When the In–vacancy complex (In_Ga–V_Ga) in alpha-gallium mononitride (charge -2, spin 1/2, about Cs symmetry, nucleus: Ga with 4 N at 1.85 to 1.99 Å, 3.84 Å from the atom with the most spin, mean of 2 alike) is calculated with r2SCAN on HSE06 geometries (remark: the isotropic part lacks core polarization; in a test radical the isotropic part was over 25% off the all-electron value), the gallium-69 contact hyperfine constant is -12.3 MHz and the b(⁶⁹Ga) (axial hf term, A∥ = a + 2b) is 0.30 MHz.